First-principles data

Compound, Space group, System, Method, Remark, Result
CaIrNiP2, I-4m2, -, MACE-MPA-0 (machine-learned potential), without LO-TO splitting, top zone-centre optical mode 296 cm⁻¹
Al₂AsSb, "C222, orthorhombic", -, TPSSh, -, calculated minimum direct band gap 1.687 eV
Hf5Ga2C3, R-3m, -, DFT-r2SCAN, -, V/N 15.5 Å^3/atom
Mg₃Hg₂Te₅, "R3m, rhombohedral", at p = 4 GPa, r2SCAN+SOC, -, calculated energy gap 0.79 eV
Ta₂Co₂Ir₃Rh, "Fmmm, orthorhombic", -, DFT-PBEsol, -, density of states within about 0.2 eV of the Fermi energy 0.564 states/eV per atom; arithmetic mean of the Voigt and Reuss shear moduli 185.4 GPa; E_VRH 464.9 GPa; Poisson's ratio (Voigt–Reuss–Hill average) 0.254; longitudinal wave velocity of the polycrystalline aggregate 5.648 km s⁻¹; polycrystalline transverse sound velocity 3.243 km s⁻¹
V2GaC, R3m, -, rev-vdW-DF2, -, density of states within about 0.2 eV of the Fermi energy 0.546 states/eV per atom; avg. Fermi velocity v_F 3.115 10⁵ m/s
RhPS, "P2₁3, cubic", -, PET-OMAD-S (machine-learned potential), -, arithmetic mean of the Voigt and Reuss shear moduli 104.8 GPa; E_VRH 259.7 GPa; elastic tensor component C11 349.0 GPa; elastic tensor component C12 74.32 GPa; elastic tensor component C44 87.37 GPa; Poisson's ratio (Voigt–Reuss–Hill average) 0.239
CdInAlTe₄, "I-4, tetragonal", -, DFT-HSE06, without LO-TO splitting, top zone-centre optical mode 318 cm⁻¹
ZrVB₄, "P6/mmm, hexagonal", -, rVV10, -, ΔH_f -0.77 eV per atom
MgZnO₂, "P-6m2, hexagonal", (10-10)-plane biaxial strain: +3%, rigid-ion Morse (force field), -, V/N 11.2 Å^3/atom
TiCuAl₃, "P3m1, trigonal", -, PET-MAD-S 1.6 (machine-learned potential), -, elastic tensor component C44 61.70 GPa; Poisson's ratio (Voigt–Reuss–Hill average) 0.258; longitudinal wave velocity of the polycrystalline aggregate 6.861 km s⁻¹; polycrystalline transverse sound velocity 3.921 km s⁻¹; Debye temperature Θ_D from the average sound velocity 511.8 K
CaMgScWO₆, "Cm, monoclinic", -, MS-B86bl, -, calculated energy gap 0.00 eV
B2 PdAl, "Pm-3m, cubic", -, PET-OMAD-S (machine-learned potential), -, incompressibility 154 GPa
Sn₂Ge₃C, "Cm, monoclinic", -, DFT-HSE06, -, density of states within about 0.2 eV of the Fermi energy 0.017 states/eV per atom
Sn5SiP6, Cm, -, DFT-HSE06, doubtful: it includes the strain energy of another functional's geometry, ΔH_f 0.03 eV per atom
Ga4AlP4Sb, Imm2, -, B1WC, -, calculated minimum direct band gap 1.544 eV
Zn₂ZrTiO₆, "R3, rhombohedral", -, r2SCAN+rVV10, -, V/N 10.9 Å^3/atom
Ga₂Al₂N₃P, "Cmm2, orthorhombic", -, DFT-r2SCAN, -, ΔH_f -0.79 eV per atom
Nb₂Mo₃, "C2/m, monoclinic", -, DFT-PBEsol, -, density of states within about 0.2 eV of the Fermi energy 0.559 states/eV per atom; arithmetic mean of the Voigt and Reuss shear moduli 95.77 GPa; E_VRH 253.7 GPa; Poisson's ratio (Voigt–Reuss–Hill average) 0.324; longitudinal wave velocity of the polycrystalline aggregate 6.139 km s⁻¹; polycrystalline transverse sound velocity 3.130 km s⁻¹
Ag₂Ga₂Te₃S, "C2, monoclinic", -, evGW0@r2SCAN, -, calculated energy gap 1.43 eV
CdSnGeZnO4, Pm, -, rSCAN, doubtful: it includes the strain energy of another functional's geometry, mixing enthalpy with respect to Pm CdSn₂ZnO₄ and Pm CdGe₂ZnO₄ 31.23 meV/atom
MgCd₄Te₂S₃, "Cm, monoclinic", -, PBE0, -, calculated energy gap 2.27 eV
BaNi2Ge2O7, I4/mmm, -, DFT-PBEsol, not the ground state, calculated energy gap 0.00 eV
AcLaTl₂S₄, "P2/m, monoclinic", -, DFT-PBEsol, -, directional harmonic mean hole mass ⟨1/m_h*⟩⁻¹ 0.376 m0; arithmetic mean of the Voigt and Reuss shear moduli 21.65 GPa; E_VRH 55.82 GPa; highest Γ-point phonon frequency of the simulation cell 246.2 cm⁻¹; Poisson's ratio (Voigt–Reuss–Hill average) 0.289; longitudinal wave velocity of the polycrystalline aggregate 3.362 km s⁻¹